Calculated properties

Compound	System	Functional	Ground-state spin multiplicity (2S + 1)
gaseous Co(OAc)2⁻	rearranged, anion of: bis(acetato)cobalt	ωB97M-V//ωB97X-D3(BJ)	3